Computed values

gas-phase RuOCl fragmenting into RuCl and atomic oxygen
functional: r²SCAN-D4//ωB97X-D3(BJ)
remark: not checked against measurements; a ground state's spin is unsure
bond dissociation energy at 0 K: 5.20 eV

gas-phase dissociation GaMe(NMe3) → GaMe + NMe3
functional: CCSD(T)//ωB97X-D3(BJ)
remark: not checked against measurements
bond dissociation energy at 0 K: 0.50 eV

Rh(NH₂)₃(g) dissociating to Rh(NH₂)₂(g) and NH₂(g)
functional: ωB97M-V//ωB97X-D3(BJ)
remark: not checked against measurements
bond dissociation energy at 0 K: 2.70 eV

gas-phase dissociation ZnMeEt → ZnMe + C2H5
functional: r²SCAN-D4//ωB97X-D3(BJ)
remark: not checked against measurements
bond dissociation energy at 0 K: 2.64 eV

gas-phase RuOF₃ fragmenting into RuOF₂ and atomic fluorine
functional: CCSD(T)//ωB97X-D3(BJ)
remark: not checked against measurements; some of this molecule's thresholds have a large triples correction
bond dissociation energy at 0 K: 2.88 eV

gas-phase dissociation ZnCl(OtBu) → Zn(OtBu) + Cl
functional: r²SCAN-D4//ωB97X-D3(BJ)
remark: not checked against measurements
bond dissociation energy at 0 K: 4.45 eV

the gas-phase dissociation TiClBr → TiBr + Cl
functional: ωB97M-V//ωB97X-D3(BJ)
remark: not checked against measurements
bond dissociation energy at 0 K: 5.01 eV

gas-phase ZrCl₂Br₂ fragmenting into ZrClBr₂ and atomic chlorine
functional: ωB97M-V//ωB97X-D3(BJ)
remark: not checked against measurements
bond dissociation energy at 0 K: 4.84 eV

dissociation of gaseous MgF into Mg and F atoms
functional: CCSD(T)//ωB97X-D3(BJ)
remark: not checked against measurements
bond dissociation energy at 0 K: 4.51 eV

gas-phase PtO₂ fragmenting into PtO and atomic oxygen
functional: ωB97M-V//ωB97X-D3(BJ)
remark: not checked against measurements; unsure, as CCSD(T) disagrees
bond dissociation energy at 0 K: 4.34 eV

gas-phase TeS₂ fragmenting into TeS and atomic sulfur
functional: CCSD(T)//ωB97X-D3(BJ)
remark: not checked against measurements; spin-contaminated
bond dissociation energy at 0 K: 2.51 eV

gas-phase FeH₂ fragmenting into FeH and atomic hydrogen
functional: CCSD(T)//ωB97X-D3(BJ)
remark: not checked against measurements; spin-contaminated
bond dissociation energy at 0 K: 3.00 eV

gas-phase dissociation RhMe(CO)2 → Rh(CO)2 + CH3
functional: ωB97M-V//ωB97X-D3(BJ)
remark: not checked against measurements
bond dissociation energy at 0 K: 2.28 eV

the gas-phase dissociation ReO(OMe) → Re(OMe) + O
functional: PBE0-D3(BJ)//ωB97X-D3(BJ)
remark: not checked against measurements
bond dissociation energy at 0 K: 7.00 eV

the gas-phase dissociation RuCpH(CO)2 → RuH(CO)2 + Cp
functional: r²SCAN-D4//ωB97X-D3(BJ)
remark: not checked against measurements
bond dissociation energy at 0 K: 4.49 eV

gas-phase PtCl(CO)₂ fragmenting into Pt(CO)₂ and atomic chlorine
functional: PBE0-D3(BJ)//ωB97X-D3(BJ)
remark: not checked against measurements
bond dissociation energy at 0 K: 2.16 eV